Calculated properties

- Y2Re3NiSi4 [P-4m2]: r2SCAN meta-GGA lattice constant a 4.021 Å, lattice constant c 10.21 Å, density 9.127 g/cm³, mean distance to the nearest neighbour 2.545 Å, mean distance from Re to its 4 nearest neighbours 2.420 Å
- Cs3TaO4 [I-42m], (100) surface, 15.3 Å film: HSE06 hybrid DFT electron affinity 1.56 eV
- TaNi2Al2Ge [I4/mmm]: DFT-LDA (remark: doubtful: it includes the strain energy of another functional's geometry) formation energy -0.44 eV/atom
- KHO [P21/c], (010) surface, 9.8 Å film: TASK (remark: doubtful: the result may have an error that comes from the set-up or the analysis) calculated band gap 3.91 eV
- Heusler NbRu2Al, vanadium substitutional on Ru, 1/16 substitution: rVV10 density of states within about 0.4 eV of the Fermi level 0.218 states/eV per atom, spin polarisation near the Fermi level -22.80 %, net spin moment of the cell 2.937 μB, largest spin moment on one atom 1.735 μB
- ScBr3 [R-3]: DFT-LDA calculated smallest direct gap 2.935 eV; vs measured: optical gap = 3.5 eV (p to d band edge, approximate, optical absorption)
- Fe3Al [I4/mmm], (100) facet, 6.0 Å thick film: DFT (PBEsol) density of states within about 0.2 eV of the Fermi level 0.911 states/eV per atom, largest spin moment on one atom 2.462 μB
- MgZr3Sc3Sn [Pm]: DFT-LDA calculated band gap 0.00 eV
- Pd4Au [Immm], V_Pd[0] center (next to 1 Au and 11 Pd), simulation box of 35 atoms: HISS density of states within about 0.4 eV of the Fermi level 0.882 states/eV per atom
- Ta10Ge5Si [F222], vanadium substitutional on Ta (4-fold site), 1/20 substitution: DFT (PBEsol) density of states within about 0.4 eV of the Fermi level 0.403 states/eV per atom
- CoSBr [C2/m], sheet, 2 ML: rev-vdW-DF2 electron affinity 5.11 eV
- LaBiIn2O6 [Pmn21]: r2SCAN meta-GGA calculated band gap 3.33 eV